First-principles data

Q: What does r²SCAN0 give for KRbBr2 (Fm-3m)?
A: The computed band gap is 6.34 eV.

Task: estimate the HSE result for MnCuTeO6 (P42nm).
Answer: computed band gap 1.30 eV

Q: What does HSE give for SiH3Br (Cmc21)?
A: The computed band gap is 5.85 eV.

Task: estimate the r²SCAN+D4 result for N2S3Cl2 (thiodithiazyl dichloride) (P21).
Answer: computed band gap 1.86 eV

Task: estimate the DD-r²SCANH with spin-orbit coupling result for Zn2Hg2OF6 (Fd-3m).
Answer: computed band gap 3.72 eV

Q: What does HSE give for CrKS (P4/nmm)?
A: The computed band gap is 0.42 eV.

Task: estimate the r²SCAN+rVV10 result for ClO2F (Cm).
Answer: computed band gap 3.26 eV

Task: estimate the GGA-PBE result for CoNaAsO4 (P21).
Answer: computed band gap 1.20 eV

Task: estimate the HSE result for Cs2Si2S5 (R3).
Answer: computed band gap 4.37 eV

Q: What does DD-RSH-CAM with spin-orbit coupling give for Cs2KAs (P63/mmc)?
A: The computed band gap is 0.97 eV.

Task: estimate the r²SCAN+rVV10 result for Li6Ca2N (P4/mmm).
Answer: computed band gap 0.00 eV

Task: estimate the HSE result for BePbO3 (R-3c).
Answer: computed band gap 1.97 eV